Task: estimate the rev-vdW-DF2 result for Ir(CH2CHCHCH2)Cp adsorbed on Ir(111).
Answer: shortest bond from adsorbate C to surface Ir 2.08 Å, longest Ir-C bond length within the adsorbate 2.39 Å, longest C-C bond length within the adsorbate 1.47 Å, Ir-H bond length within the adsorbate 1.79 Å and C-H bond length within the adsorbate 1.28 Å

Task: estimate the rev-vdW-DF2 result for CH3 adsorbed on Al/Ir-terminated IrAl(110).
Answer: shortest bond from adsorbate C to surface Ir 2.18 Å and C-H bond length within the adsorbate 1.10 Å